Task: estimate the SevenNet-0+D3(BJ) (machine-learned potential) result for Sn2S3Se [#26] (-2% uniaxial strain along [010]).
Answer: mean atomic volume 23.0 Å^3/atom

Q: What does r2SCAN meta-GGA give for CuPt-ordered Ga2AsSb (-1.5% uniaxial strain along [0001])?
A: The energy difference ΔE with respect to the unstrained lattice is 2.238 meV per atom and the σ (uniaxial, tension positive) is -1.826 GPa.

Task: estimate the DFT (PBEsol) result for the molybdenum boride Mo5B6 [#65] (-1.5% biaxial strain in the (001) plane).
Answer: density of electronic states g(E) within roughly 0.4 eV on either side of the Fermi level 0.406 states/eV per atom, energy difference ΔE with respect to the unstrained lattice 8.378 meV per atom and ⟨σ∥⟩ (tension positive) -9.034 GPa

Q: What does DFT-LDA give for the magnesium manganese selenide MgMn3Se4 [#115]?
A: The magnetic moment is 0.00 μ_B/atom.

Task: estimate the PET-MAD-S 1.6 (machine-learned potential) result for ReSTe [#216].
Answer: formation energy per atom -0.47 eV atom⁻¹

Q: What does r2SCAN meta-GGA give for Zr2V2GeSi [P4mm]?
A: The mean atomic volume is 16.6 Å^3/atom.

Q: What does MACE-MPA-0 (machine-learned potential) give for the Pt-In-Al compound Pt3In5Al [#156] (-1% uniaxial strain along [0001])?
A: The mean atomic volume is 21.8 Å^3/atom.

Q: What does DFT-LDA give for the gallium aluminum phosphide Ga4AlP5 [#160] (-1.5% biaxial strain in the (0001) plane)?
A: The hole eff. mass (directional harmonic avg.) is 0.241 m_e, the energy difference ΔE with respect to the unstrained lattice is 6.024 meV per atom and the ⟨σ∥⟩ (tension positive) is -3.216 GPa.

Q: What does r2SCAN meta-GGA give for CdZn3S2Te2 [#35]?
A: The hole eff. mass (directional harmonic avg.) is 0.290 m_e.

Q: What does MACE-MPA-0 (machine-learned potential) give for WSi3O8 [#5]?
A: The Voigt–Reuss–Hill shear modulus is 14.02 GPa, the Hill Young's modulus EH is 31.61 GPa, the Poisson's ratio from the Hill-averaged bulk and shear moduli is 0.128, the longitudinal sound speed in the polycrystalline material is 3.232 km/s, the transverse elastic wave velocity in the polycrystal is 2.111 km/s and the Debye temperature from elastic constants is 265.7 K.

Task: estimate the DFT-LDA result for wurtzite-derived ZnSiN2 (at 5 GPa).
Answer: mean atomic volume 9.8 Å^3/atom

Task: estimate the TPSS result for the strontium hafnium tin oxide Sr2HfSnO6 [#123] (remark: doubtful: it includes the strain energy of another functional's geometry).
Answer: formation energy per atom -2.88 eV atom⁻¹